Computed values

Calculations on gaseous Mo(CO)(N2) (name: carbonyl(dinitrogen)molybdenum) with B2GP-PLYP-D3(BJ)//ωB97X-D3(BJ) (remark: not checked against measurements; a ground state's spin is unsure) yield an adiabatic ionization energy of 6.19 eV, an adiabatic electron affinity E_ea of 0.66 eV and a negative-ion vertical detachment energy of 0.85 eV. With CCSD(T)//ωB97X-D3(BJ), we obtain for gaseous GaH3(SMe2) (name: (dimethyl sulfide)trihydridogallium) (remark: not checked against measurements; DFT may falsely share the charge between the ion's pieces) an adiabatic ionization potential (cation consists of loosely bound fragments) of 8.77 eV. Calculations on gaseous Hf(vinyl)(OMe)2 (name: dimethoxo(vinyl)hafnium) with ωB97M-V//ωB97X-D3(BJ) (remark: not checked against measurements) yield an adiabatic ionization energy of 5.71 eV. With ωB97M-V//ωB97X-D3(BJ), we obtain for gaseous LaCl3 (name: lanthanum trichloride) (remark: not checked against measurements) an adiabatic ionization energy of 10.12 eV, a vertical electron affinity of 1.26 eV, an adiabatic electron affinity E_ea of 1.35 eV and a negative-ion vertical detachment energy of 1.48 eV. Calculations on gaseous CH3CH2CH2CHOC(O)CH3 with ωB97M-V//ωB97X-D3(BJ) (remark: not checked against measurements) yield an adiabatic ionization energy of 6.42 eV. With ωB97M-V//ωB97X-D3(BJ), we obtain for gaseous Mo(tBu)Cl4 (name: (tert-butyl)tetrachloromolybdenum) (remark: not checked against measurements) an adiabatic ionization potential (cation consists of loosely bound fragments) of 6.83 eV. Calculations on gaseous Ga(NH2)3 (name: triamidogallium) with r2SCAN-D4//ωB97X-D3(BJ) (remark: not checked against measurements) yield an adiabatic ionization energy of 8.46 eV. Calculations on gaseous LaI2 (name: lanthanum diiodide) with PBE0-D3(BJ)//ωB97X-D3(BJ) (remark: not checked against measurements) yield an adiabatic ionization energy of 5.91 eV and an adiabatic electron affinity E_ea of 1.44 eV. Calculations on gaseous MoCp2Br (name: bromobis(cyclopentadienyl)molybdenum) with PBE0-D3(BJ)//ωB97X-D3(BJ) (remark: not checked against measurements; a ground state's spin is unsure) yield an adiabatic ionization energy of 6.27 eV. Calculations on gaseous PtF (name: platinum monofluoride) with CCSD(T)//ωB97X-D3(BJ) (remark: not checked against measurements; includes a large, rough spin-orbit shift; a ground state's spin is unsure) yield an adiabatic ionization energy of 9.90 eV. With ωB97M-V//ωB97X-D3(BJ), we obtain for gaseous Zn(CF3)2 (name: bis(trifluoromethyl)zinc) (remark: not checked against measurements) an adiabatic ionization energy of 10.37 eV, an adiabatic electron affinity E_ea of 1.02 eV and a negative-ion vertical detachment energy of 2.18 eV. With CCSD(T)//ωB97X-D3(BJ), we obtain for gaseous Ta(OH) (name: hydroxotantalum) (remark: not checked against measurements; spin-contaminated; a ground state's spin is unsure) an adiabatic ionization energy of 6.95 eV. Calculations on gaseous SiN (name: silicon mononitride) with B2GP-PLYP-D3(BJ)//ωB97X-D3(BJ) yield an adiabatic ionization energy of 9.84 eV and an adiabatic electron affinity E_ea of 3.15 eV. Calculations on gaseous NHF2 (name: difluoroamine) with r2SCAN-D4//ωB97X-D3(BJ) (remark: not checked against measurements) yield an adiabatic ionization energy of 10.90 eV, an AEA (anion consists of loosely bound fragments) of 1.93 eV and a vertical detachment energy of the anion (weakly bound fragments) of 3.69 eV. Calculations on gaseous ZnI2 (name: zinc diiodide) with B2GP-PLYP-D3(BJ)//ωB97X-D3(BJ) (remark: not checked against measurements) yield an adiabatic ionization energy of 9.61 eV and an adiabatic electron affinity E_ea of 1.29 eV. Calculations on gaseous Rh(CO)2 (name: dicarbonylrhodium) with B2GP-PLYP-D3(BJ)//ωB97X-D3(BJ) (remark: not checked against measurements; a ground state's spin is unsure) yield an adiabatic ionization energy of 7.98 eV.